gaseous Ti(CF3)4, name: tetrakis(trifluoromethyl)titanium | binary-encounter-Bethe (BEB) theory on Hartree-Fock orbitals with an ωB97M-V threshold (remark: not checked against measurements; its ionization threshold is unsure) | total electron-impact ionization cross section at 12 eV 0.0213 Å² | total electron-impact ionization cross section at 15 eV 0.297 Å² | total electron-impact ionization cross section at 20 eV 1.31 Å² | total electron-impact ionization cross section at 30 eV 6.31 Å² | total electron-impact ionization cross section at 50 eV 13.1 Å² | total electron-impact ionization cross section at 70 eV 16.4 Å²
gaseous V(NtBu)F3, name: (tert-butylimido)trifluorovanadium | binary-encounter-Bethe (BEB) theory on Hartree-Fock orbitals with an ωB97M-V threshold (remark: not checked against measurements; its ionization threshold is unsure) | total electron-impact ionization cross section at 12 eV 0.207 Å² | total electron-impact ionization cross section at 15 eV 0.777 Å² | total electron-impact ionization cross section at 20 eV 3.40 Å² | total electron-impact ionization cross section at 30 eV 8.81 Å² | total electron-impact ionization cross section at 50 eV 14.2 Å² | total electron-impact ionization cross section at 70 eV 16.1 Å²